Computed values

When a neutral gallium vacancy (VGa) (site 5 of 8) in ordered GaP₀.₁₂₅As₀.₅Sb₀.₃₇₅ (space group Cm, No. 8) (32-atom cell, chemical potentials of the pure elements) is calculated with PBEsol (remark: doubtful), the defect formation enthalpy ΔHf is 2.16 eV.
We ran r2SCAN+SOC on a neutral titanium antisite on the hafnium site (TiHf) in ordered Hf₀.₅Ti₀.₅N (space group R3̄m, No. 166) (28 atoms/cell) and found that its N(E) within ~0.4 eV of EF is 0.409 states/eV per atom.
When the (010) face of GaMoO₃ (space group C2/c, No. 15) (9.1-Å-thick slab) is calculated with r2SCAN (remark: not the ground state), the highest spin magnetic moment among all atomic sites is 1.849 μ_B.
We ran PET-MAD-S 1.6 (machine-learned potential) on substitutional lead on the magnesium site (PbMg) (12-fold site) in Mg₂Ge (space group P4/nmm, No. 129) (on 1 of 16 sublattice sites) and found that its substitution energy is 1.47 eV.
We ran r2SCAN+SOC on B27-TiB and found that its N(E) within ~0.4 eV of EF is 0.493 states/eV per atom.
When the (110) surface of Co2ZnAl3 (space group P4/mmm) (8.1 Å film) is calculated with PBEsol+DMFT, the highest long-lived on-site d-electron moment in the paramagnetic (PM) phase is 0.472 μ_B, the instantaneous d-shell moment (maximum over sites) is 1.402 μ_B and the quasiparticle mass enhancement factor m*/mb is 1.685.
We ran PET-OMAD-S (machine-learned potential) on the (001) face of WYN₃ (space group Cmcm, No. 63) (12.0-Å-thick slab) and found that its surface energy γ is 1.19 J/m2.
We ran r2SCAN on In₅Ru₄La₉ (space group I4/mmm, No. 139) and found that its N(E) within ~0.4 eV of EF is 0.689 states/eV per atom.
We ran HSE06 on the (101̄0) face of PdRhIr (space group P3̄m1, No. 164) (9.4-Å-thick slab) and found that its N(E) within ~0.2 eV of EF is 0.893 states/eV per atom.
When Ag₂ThNa₂Se₄ (space group C2/m, No. 12) is calculated with r2SCAN+SOC (remark: doubtful: it includes the strain energy of another functional's geometry), the ΔEf is -1.20 eV per atom.
We ran PET-OMat-S (machine-learned potential) on a neutral platinum antisite on the ruthenium site (PtRu) in Pt₆RhRu (space group P4/mmm, No. 123) (32-atom cell, chemical potentials of the pure elements) and found that its defect formation enthalpy ΔHf is -0.25 eV.
We ran r2SCAN on Ag substituting for Cu (site 3 of 3) in Ni6Cu5Al (space group Immm) (1 in 15) and found that its N(E) within ~0.4 eV of EF is 1.025 states/eV per atom.
When Ga₅InSe₂S₄ (space group Cm, No. 8) is calculated with r2SCAN+D3(BJ), the mean atomic volume is 23.4 A^3/atom.
We ran r2SCAN on the (110) face of Al₅NiCo₄ (space group P4/mmm, No. 123) (8.0-Å-thick slab) and found that its WF is 4.89 eV.
We ran PET-OMAD-S (machine-learned potential) on In substituting for Mg in CaMgCu (space group Pbcm) (1 in 8) and found that its substitution energy is -0.65 eV.
We ran BLYP+D3(BJ) on the (112̄0) face of BiLi₂RbCl₆ (space group R3̄, No. 148) (9.9-Å-thick slab) (remark: doubtful: the cell's symmetry or starting geometry may have kept it from a lower structure) and found that its CBM depth below vacuum is 3.52 eV.
We ran SOGGA on Cr₂O₃ (space group Immm, No. 71) (remark: not the ground state) and found that its net spin moment is 1.19 μB/atom.
We ran LDA on the (110) face of AgAu₈ (space group I4/mmm, No. 139) (18.3-Å-thick slab) (remark: doubtful: it includes the strain energy of another functional's geometry) and found that its surface energy γ is 1.55 J/m2.
When a neutral arsenic vacancy (VAs) in Cs₂Sr₂AsBi (space group P4mm, No. 99) (24 atoms/cell) is calculated with HSE06 (remark: doubtful), the calculated max. energy gap near EF is 0.654 eV.
We ran MACE-MPA-0 (machine-learned potential) on Zn₂BaGe₂O₇ (space group Cmcm, No. 63) and found that its mean atomic volume is 15.8 A^3/atom.
We ran HSE06 on ordered Sr₀.₅Ca₀.₅S₂ (space group P4/nbm, No. 125) and found that its ΔEf is -1.48 eV per atom.
We ran LDA on a neutral arsenic vacancy (VAs) in ordered AlP₀.₂₅As₀.₂₅Sb₀.₅ (space group I4̄, No. 82) (40 atoms/cell) (remark: doubtful: the moment doesn't fit the electron count, so bands are partly filled on this k-mesh) and found that its net spin magnetization integrated over the cell is 0.561 μ_B and its highest spin magnetic moment among all atomic sites is 0.076 μ_B.
When Cu₂AuMg (space group P4/mmm, No. 123) is calculated with r2SCAN+SOC, the N(E) within ~0.4 eV of EF is 0.308 states/eV per atom.
When substitutional barium on the strontium site (BaSr) in SnZn₄Au₃Sr₂ (space group P4̄m2, No. 115) (25% Ba doping) is calculated with r2SCAN, the N(E) within ~0.4 eV of EF is 0.440 states/eV per atom.